* Pb2Bi2AsPO10 (No. 1): PBEsol bulk modulus 38 GPa
* TiMo8 (No. 12): EAM (force field) bulk modulus 238 GPa
* FeRh2Ge (No. 139): PBEsol bulk modulus 227 GPa
* ZrAuGa (P63mc): PET-OMat-S (machine-learned potential) bulk modulus 118 GPa
* Ru2PtCuAl2 (No. 65): PBEsol bulk modulus 224 GPa
* Ag6ZrSnSe8 (No. 38): PET-OMat-S (machine-learned potential) bulk modulus 47 GPa
* NaAgCdSe2 (P3m1): PET-MAD-S 1.6 (machine-learned potential) bulk modulus 33 GPa
* Ca2LaGa6 (P6/mmm): PET-MAD-S 1.6 (machine-learned potential) bulk modulus 55 GPa
* Mn2Rh3Ge (No. 164): PBEsol bulk modulus 218 GPa
* Y5Sc4In4 (I4/m): PBEsol bulk modulus 57 GPa
* Ti2MnIn (No. 123): PBEsol bulk modulus 133 GPa
* Ir3PtAl4 (No. 123): PBEsol bulk modulus 232 GPa
* Ta2W3Mo2 (No. 166): PBEsol bulk modulus 280 GPa
* Co7Pd2Ni5 (No. 156): PET-OMat-S (machine-learned potential) bulk modulus 184 GPa
* AuInBi (P63mc): PET-OMat-S (machine-learned potential) bulk modulus 51 GPa
* Cd2HgSeTe2 (No. 119): PBEsol bulk modulus 45 GPa
* Ge6SnSe8 (R-3): rVV10 bulk modulus 28 GPa
* In2GaTe3 (No. 139): MACE-MPA-0 (machine-learned potential) bulk modulus 40 GPa
* Cs2MgBrCl3 (No. 71): r2SCAN bulk modulus 20 GPa
* Zn3S2Te (No. 156): PBEsol bulk modulus 65 GPa
* CaAlSiO4F (No. 15): r2SCAN bulk modulus 140 GPa
* CoPd8 (I4/mmm): EAM (force field) bulk modulus 201 GPa
* Ba3SrSe3Te (No. 47): MACE-MPA-0 (machine-learned potential) bulk modulus 38 GPa
* wolframite-type GaTaO4: SevenNet-0+D3(BJ) (machine-learned potential) bulk modulus 194 GPa